Calculated properties

ordered Hf0.5Zr0.5O2 (P2_1, #4), Li replacing Zr (LiZr), alloy with ordered site occupancies / G0W0@r2SCAN + r2SCAN relaxation energies (remark: the host's gap may be too narrow; the carriers probably lie mostly on the host's atoms; not converged with the cell's size; not checked against measurements) / transition level above valence band (-1/-3) 1.62 eV
Ge4Se3S (P-1), interstitial H, an ordered alloy / HSE06 hybrid DFT (remark: a lower state may be missing) / transition level above valence band (+1/-1) 0.94 eV / transition level below conduction band (+1/-1) 0.53 eV
additional nickel atom in the amorphous Y2O3 matrix, cell average, taking the minimum-energy configuration from each cell / r2SCAN+rVV10 on r2SCAN geometries (remark: not checked against measurements; a learned potential made the glass) / transition level above valence band (+3/+2) 0.40 eV / transition level above valence band (+2/+1) 1.75 eV / transition level above valence band (+1/0) 2.58 eV
diamond (C), complex of a substitutional S impurity and a H interstitial defect (S_C–H_i), spin magnetic moments of 0 and 1 μB in charge states +1 and 0, respectively / DD-r2SCAN / transition level above valence band (+1/0) 4.12 eV / transition level below conduction band (+1/0) 1.47 eV
cubic SrTiO3 (Pm-3m, #221), Na replacing Ti (NaTi) / HSE06 hybrid DFT (remark: the host's gap is unsure) / transition level above valence band (+1/-3) 0.92 eV / transition level below conduction band (+1/-3) 2.41 eV
cobalt atom replacing zirconium in a free-standing 1T-ZrSe2 monolayer / rev-vdW-DF2 (remark: depends on the cell's size; a carrier spreads over the cell; such values missed their lab check) / transition level above valence band (0/-1) 0.16 eV / transition level below conduction band (0/-1) 0.30 eV / transition level relative to the vacuum level (0/-1) -5.61 eV
zinc-blende Si0.5Ge0.5 (F-43m, #216), complex of Sb replacing Si and a vacant Si site (SbSi–VSi), ordered alloy, total magnetic moment 0 μB for q = +1 and 1 μB for q = 0 / HISS (remark: the same atoms are lower as another defect; the spin is unsure; this method missed its lab check) / transition level above valence band (+1/0) 0.39 eV / transition level below conduction band (+1/0) 0.97 eV
Al7BN8 (Cm), interstitial Ar, an ordered alloy / G0W0@r2SCAN + r2SCAN relaxation energies (remark: the carriers may be the host's own; a lower state may be missing; the host's gap may be too narrow; not converged with the cell's size; not checked against measurements) / transition level above valence band (0/-1) 4.33 eV / transition level above valence band (-1/-2) 4.37 eV
4H-SiC (P6_3mc, #186), complex of Al replacing Si and a vacant Si site (AlSi–VSi), Si(h) and Si(k) sites, total magnetization 3 μ_B (q = -2) and 2 μ_B (q = -3) / DD-r2SCAN (remark: the spin is unsure; the pair isn't bound at some charges) / transition level above valence band (-2/-3) 2.88 eV / transition level below conduction band (-2/-3) 0.62 eV
wurtzite GaN (P6_3mc, #186), complex of Sc replacing Ga and a F interstitial defect (Sc_Ga–F_i), spin magnetic moments of 0 and 1 μB in charge states +1 and 0, respectively / HISS (remark: the same atoms are lower as another defect; one charge is never the lowest (negative U); this method missed its lab check) / transition level above valence band (+1/0) 0.96 eV / transition level below conduction band (+1/0) 3.10 eV
Si_Ge in free-standing puckered monolayer GeS / dielectric-dependent range-separated hybrid r2SCAN (remark: the defect holds the carrier little better than the perfect sheet does; such values missed their lab check) / transition level above valence band (+2/+1) -0.38 eV / transition level below conduction band (+2/+1) 3.84 eV / transition level relative to the vacuum level (+2/+1) -6.52 eV
wurtzite AlN (P63mc), Ir on Al's site, net spin 2 μB at charge -2 and 1 μB at charge -3, in a metastable form at charge -3 / DD-r2SCAN / transition level above valence band (-2/-3) 5.73 eV / transition level below conduction band (-2/-3) 0.91 eV